Calculated properties

At the transition-state theory on r2SCAN+rVV10 level, the reaction O-H* + RuO4 → O-RuO3(OH)* at a full inhibitor layer of butyltrihydroxysilane (bound by Si(nBu)(OH)3 + H* → SiC4H11O2* + H2O; 2.8 per nm²), less one molecule per cell, on amorphous SiO2 with 4.1 OH per nm² (1.45 nm² cell, gas at 10 Pa) (remark: not checked against measurements; one patch of a glass that a learned potential made; the product can fall back, so it assumes a further step that takes 1 s; the slab has a lower form; with estimated vibrations) shows a log₁₀ of the net reaction rate per surface site (s⁻¹) at 150 °C, side reactions ignored of -16.0, a log₁₀ of the net reaction rate per surface site (s⁻¹) at 250 °C, side reactions ignored of -15.3 and a log₁₀ of the net reaction rate per surface site (s⁻¹) at 350 °C, side reactions ignored of -14.7.